Calculated properties

| formula | space group | theory | remark | alloy formation enthalpy from the Pm-3m parent compounds CsTiCl3 and CsTiI3 [meV atom⁻¹] |
|---|---|---|---|---|
| CsTiI2Cl | P4/mmm, #123 | SevenNet-l3i5 (machine-learned potential) | doubtful: the cell and its end members may not have kept one structure | -14.40 |